Calculated properties

According to PBEsol+DMFT, CaPtMnSi2 [I-4m2] has a maximum PM-phase persistent d-shell moment of 2.555 μB and a largest instantaneous d-shell moment m_inst of 2.978 μB.

At the rVV10 level, InAlSe2Te [Cm] (-1.6% biaxial strain in the (001) plane) shows a calculated bandgap energy of 0.00 eV.

According to HSE06, BaSrSc4S4Se4 [C222] (at 4 GPa) has a lattice parameter a of 6.692 Å, a b of 10.48 Å, a length of lattice vector c of 10.41 Å, a theoretical density of 3.861 g/cc, an average nearest-neighbor distance of 2.546 Å and an average of the 4 shortest interatomic distances from the Sc site of 2.501 Å.

According to PBEsol, delta′-NbN has a ρ × λ parallel to the c axis of 16.08 10⁻¹⁶ Ω m².

At the r2SCAN level, SrHfO3 [Cmcm] shows a maximum distance from Hf to its first-shell neighbors of 2.081 Å.

According to PBEsol+DMFT, TaMoSSe3 [P3m1] has a calculated bandgap energy of 0.00 eV.

At the r2SCAN level, ScTiB4 [P6/mmm] (1 + 1 superlattice) shows a theoretical density of 4.076 g/cc, an average nearest-neighbor distance of 2.001 Å, a lattice parameter a of 3.073 Å, a length of lattice vector c of 6.778 Å, a mean Ti–neighbor distance (12 nearest neighbors) of 2.389 Å and a mean Sc–neighbor distance (12 nearest neighbors) of 2.520 Å.

At the WC level, YLuTa2O8 [C2] (remark: doubtful: it includes the strain energy of another functional's geometry) shows a formation energy per atom of -3.40 eV per atom.

At the r2SCAN level, ordered Cs0.5K0.5Br [R-3m] (at 3 GPa) (remark: without LO-TO splitting) shows a highest Γ-point phonon frequency of 154 cm⁻¹.

According to HSE06, ordered Mg0.5Hg0.5S [R-3m] (at 2 GPa) has a lattice parameter a of 3.885 Å, a length of lattice vector c of 21.39 Å, a theoretical density of 5.151 g/cc, an average nearest-neighbor distance of 2.372 Å, a shortest bond length from S to its first coordination sphere of 2.305 Å and a maximum distance from S to its first-shell neighbors of 2.572 Å.

At the PET-MAD-S 1.6 (machine-learned potential) level, Ge5C [P2_1] (+1.5% uniaxial strain along [010]) (remark: without LO-TO splitting) shows a highest Γ-point phonon frequency of 540 cm⁻¹.

According to HSE03, Y4Ti4Pb3Ge [I4mm] (remark: doubtful) has a cell volume per atom of 23.8 Å³ per atom.

According to r2SCAN, ordered Rb0.5K0.5AgSe [P-3m1] has a lattice parameter a of 4.550 Å, a length of lattice vector c of 9.529 Å, a theoretical density of 4.843 g/cc and an average nearest-neighbor distance of 2.932 Å.

At the r²SCAN+SOC level, Ga3Al2N4Sb [Cm] (remark: doubtful: it includes the strain energy of another functional's geometry) shows a formation energy per atom of -0.57 eV per atom.

Experimentally, MgSiO3 (enstatite) at ambient pressure has a refractive index of 1.66 (at 589 nm, single listed value). According to HSE06+BSE, MgSiO3 [R3c] (at 6 GPa) has a binding energy of the lowest Q = 0 exciton of 0.587 eV, an optical gap (lowest bright exciton) of 7.408 eV and a RI at 589 nm (incl. excitons) of 1.805.

At the OFR2 level, BaPdO3 [Pm-3m] shows a cell volume per atom of 13.2 Å³ per atom.

According to vdW-DF3-opt2, RbKAlF5 [Pmmm] has a cell volume per atom of 16.9 Å³ per atom.

At the HSE06 level, Mg2ZnN2 [I4/mmm] shows a calculated lowest direct bandgap of 1.449 eV.

In the lab, unstrained ZnTiO3 (R-3) shows a band gap of 3.1 eV. According to LDA, ZnTiO3 [Pnma] (on the lattice of ZnZrO3) (remark: doubtful: a control may not isolate what it is meant to, or may not be quite as described) has a calculated lowest direct bandgap of 2.089 eV.

According to TASK, Ca3NF3 [Pm-3m] has a harmonic average of the effective mass of holes over crystal directions of 0.749 m_0.

At the PBEsol level, CoCu2 [P-62m] shows a formation energy per atom of 0.24 eV per atom.

At the HSE06 level, GdIr2Ga2 [I4/mmm] (+1% uniaxial strain along [001]) shows a density of states N(E) averaged over approximately E_F ± 0.2 eV of 0.391 states/eV per atom, a spin polarization ratio near the Fermi energy of -10.75 %, a maximum spin magnetic moment on a single atom of 7.147 μB, a strain energy per atom of 0.883 meV per atom and a σ (uniaxial, tension positive) of 1.553 GPa.

According to HSE06, ZrAgGa [Amm2] has a cell volume per atom of 18.3 Å³ per atom.

According to HSE06, KLuO2 [P6_3/mmc] has a cell volume per atom of 15.4 Å³ per atom.

According to HSE06+D3(BJ), Sr2H4SeS3 [Cm] has a harmonic average of the effective mass of holes over crystal directions of 0.834 m_0, a highest phonon frequency at q = 0 for the cell used in the calculation of 2713 cm⁻¹ and a mixing energy relative to SrH2S2 and SrH2Se2 in the P-3m1 structure of 1.350 meV per atom.

In the lab, unstrained AuSn2 (Pbca) shows a band gap of 0 eV (a metal, no gap). At the PBEsol level, AuSn2 [Pnnm] (+1.5% biaxial strain in the (010) plane) shows a calculated bandgap energy of 0.00 eV.

According to r²SCAN+rVV10, TiCoNiAl [F-43m] has a calculated bandgap energy of 0.00 eV.

According to HSE06, Ca2BiSb2 [Immm] (+2.4% biaxial strain in the (100) plane) has a cell volume per atom of 31.1 Å³ per atom.

According to PBEsol, ordered Ge0.25Si0.75O2 [P-4] (remark: without LO-TO splitting) has a highest Γ-point phonon frequency of 1125 cm⁻¹.

According to PBEsol, V2GaC [R3m] has an electrical resistivity at 300 K of 15.4 micro-ohm cm.

According to r2SCAN, ordered RbMg0.5Cd0.5F3 [Fm-3m] has a formation energy per atom of -3.16 eV per atom.

According to r2SCAN, TaNb3AsBi3 [Pmm2] (remark: without LO-TO splitting) has a highest Γ-point phonon frequency of 237 cm⁻¹.